r²SCAN on HSE06 geometries run on AlN, antimony replacing nitrogen (Sb_N), charge +3, spin 3/2, about C3v symmetry, nucleus: N with 4 Al at 1.87 to 1.93 Å, 2.93 Å from the atom with the most spin, mean of 3 alike (remark: the ground state is unsure) finished: ¹⁴N nuclear quadrupole coupling constant = -0.49 MHz, spin density integrated over the atom's Voronoi cell = 0.142 electrons